DFT results

## GdRuGe2 (space group P2_1/m)
DFT-PBEsol results
density: 8.764 g/cm³
mean distance to the nearest neighbour: 2.523 Å
lattice constant a: 4.445 Å
lattice constant b: 4.283 Å
lattice constant c: 8.271 Å
β of the conventional cell: 103.8 °